Computed values

With ωB97X-D3(BJ), we obtain for the oxidative addition reaction IrCl(CO)₂ + NH₃ → IrH(NH₂)Cl(CO)₂ in the gas phase a Hirshfeld charge on Ir in the product of 0.20 e.